Simulation summary

| Crystal | Case | Functional | Remark | ΔE_ads relative to the clean surface (positive = weaker adsorption) [eV] |
|---|---|---|---|---|
| CHOH on C₆H₆-precovered Mo(110) (1.7 C₆H₆/nm²) | lateral cell area: 1.75 nm² | rev-vdW-DF2 | this method missed its lab check on clean surfaces; an adsorbed state may be short-lived; the clean surface's cell may differ in width | 0.12 |